First-principles data

crystal & method & m$_e$* [m₀] \\
\hline
B3 aluminum monophosphide & GGA-PBE & 0.32 \\